Computed values

Compound  Space group  Method  Remark  Energy of mixing from NaNbO3 and NaTaO3 in the R3c structure [meV/atom]
Na2TaNbO6  R3  SevenNet-l3i5+D3(BJ) (machine-learned potential)  doubtful: the cell and its end members may not have kept one structure  2.846